First-principles data

The (010) surface of La3RuSn (space group P2_1/m) (10.9 Å slab) was studied in HISS, where its theoretical band-gap energy equals 0.00 eV. Hg substituting for Ga in orthorhombic LaGaO3 (space group Pnma) (1 in 8) was studied in PBEsol, where its theoretical width of the largest electronic gap close to E_F equals 2.483 eV and its theoretical E_LUMO − E_HOMO equals 0.083 eV. In experiments on undoped LaGaO3 (orthorhombic perovskite, Pnma), the band gap is 4.4 eV. Within PBEsol, the (010) surface of Sc2Se3 (space group P2_1/m) (5.7 Å slab) is found to have a CBM depth below vacuum of 4.27 eV. Within PBEsol, a (110) slab of YZrZn2 (ca. 7 Å thick, in the ordered crystal's own setting) is found to have a density of states within about 0.2 eV of the Fermi energy of 1.161 states/eV per atom. Within PBEsol, Cu replacing Mg in Mg2V2O7 (space group C2/c) (1/8 substitution) is found to have a total spin moment per cell of 1 Bohr magnetons and a maximum local spin moment of 0.593 Bohr magnetons. The (100) surface of Cs2MgBr4 (space group I4/mmm) (5.4 Å film) was studied in SCAN+rVV10, where its CBM depth below vacuum equals 1.45 eV. Ti4SbN2S (space group P-6m2) was studied in PBEsol, where its C33 equals 287.4 GPa, its C44 equals 119.0 GPa, its Poisson's ratio from the Hill-averaged bulk and shear moduli equals 0.285, its longitudinal wave velocity of the polycrystalline aggregate equals 6.992 km s⁻¹, its polycrystalline transverse sound velocity equals 3.832 km s⁻¹ and its Debye temperature Θ_D from the average sound velocity equals 541.8 K. Within MACE-MPA-0 (machine-learned potential), the (010) surface of LaAuS2 (space group C2/m) (6.9 Å slab) is found to have a surface energy γ of 0.51 J/m². The (10-10) surface of MoCr2 (space group P6_3/mmc) (12.4 Å slab) was studied in HSE06, where its work function Φ equals 4.54 eV. An ultrathin sheet of GaSe2 (space group P-1) (4-layer stack) was studied in HSE06+D3, where its theoretical min. direct gap equals 1.408 eV and its direction-averaged hole mass m_h (harmonic mean) equals 1.889 m0. Within HSE03, the (100) surface of WMo2O6 (space group P4_2/mnm) (4.9 Å slab) (remark: doubtful: it includes the strain energy of another functional's geometry) is found to have a surface energy γ of 1.51 J/m². The (010) surface of ZrTiN (space group Pmmn) (10.3 Å slab) was studied in HISS, where its theoretical band-gap energy equals 0.00 eV. Within r2SCAN+D3(BJ)-ATM, a neutral O-site vacancy (site 5 of 6) in MgCdZn4O6 (space group Pm) (24-atom cell, μ_i = μ_i(pure element)) is found to have a formation energy of 4.71 eV. Within HSE06, N replacing O (site 7 of 8) in HfTiGe2O8 (space group Pm) (1/32 substitution) is found to have a substitution energy E_sub of 4.59 eV. A neutral Hf-site vacancy (site 1 of 2) in Hf3NbC4 (space group Cmmm) (32-atom cell, μ_i = μ_i(pure element)) was studied in PBEsol (remark: doubtful: the cell's symmetry or starting geometry may have kept it from a lower structure), where its formation energy equals 8.00 eV. Within PBEsol, Ba replacing La in monoclinic LaTaO4 (1/4 substitution) is found to have a total spin moment per cell of 1 Bohr magnetons and a maximum local spin moment of 0.138 Bohr magnetons.